Calculated properties

Within PBE+D3(BJ), ReMoS2Se2 (P-6m2) ((0001)-plane biaxial strain: -1%) is found to have a theoretical VBM–CBM gap of 0.0 eV. SnPb3S4 (P4/mmm) (+2.4% biaxial strain in (110), no Poisson relaxation) was studied in PET-OMat-S (machine-learned potential), where its elastic strain energy equals 11.83 meV/atom and its average of the two in-plane principal stresses (tension taken as positive) equals 2.785 GPa. Within PET-OMAD-S+D3(BJ) (machine-learned potential), CdGeBr6 (R3) is found to have a bulk modulus B of 19 GPa. Within LDA, Cd3MgTe4 (Cm) (ordered Cm structure with 46% unlike-atom pairs) (remark: doubtful: it includes the strain energy of another functional's geometry) is found to have an E_f of -0.5 eV per atom.